Calculated properties

Within DFT-r2SCAN, S at an interstitial site in dimolybdenum carbide (Mo₂C) in Pbcn (most stable site, S replaces C and kicks it off its lattice site, S bonded to 6 Mo, displaced C off-lattice) is found to have a S Bader charge of -1.17 e and a sulfur atomic volume V from Bader partitioning of 13.9 Å^3.